First-principles data

| Formula | Symmetry | System | Method | Remark | Result |
|---|---|---|---|---|---|
| uncovered β-Ga2O3 (010) surface | - | ordered monolayer of the carboxylic acid C13H26O2 (R-COOH → RCOO* + H*, R = dodecyl, H* on a surface anion), coverage 1.46 molecules nm⁻², 1 per surface cell | rev-vdW-DF2 | - | number of gauche dihedrals in the tail chains 0 per cell; average number of bonds to the surface 2 per molecule; average O–Ga bond length (molecule–surface) 1.94 Å |
| amorphous In2O3 (a-In2O3) | - | In atom (bonded to 6 O; 3.56 Å from the defect) at an O vacancy (charge +2; the missing O was bonded to 3 In; nearest metals In at 2.0 Å, In at 2.1 Å, In at 2.2 Å, In at 3.4 Å and In at 3.6 Å) | LAK on r²SCAN geometries | such values missed their lab check, which had only other elements; a learned potential made the glass | ¹¹⁵In nuclear quadrupole coupling constant (C_Q) -154 MHz |
| hexagonal La2O3 | P-3m1 | Sc on La's site, charge +1, spin 1/2, about Cs symmetry, nucleus: La with 7 O at 2.34 to 2.80 Å, 2.8 Å from the atom with the most spin, mean of 2 alike | HSE06 | - | atomic spin population (Voronoi partitioning) -0.005 electrons; p contribution to the site's PAW-sphere spin magnetisation -0.001 electrons; integrated d spin density inside the atomic PAW sphere -0.002 electrons |
| Co(tmeda)Cl2 + OH → Co(CH3N(CH2)CH2CH2N(CH3)CH3)Cl2 + H2O in the gas phase | - | tmeda: tetramethylethylenediamine | ωB97X-D3(BJ) | - | interatomic distance R(O-H) of the newly created bond in the second product 0.96 Å; MBO of the newly formed O–H bond in product 2 1.00; O Hirshfeld charge (product 2) -0.33 e |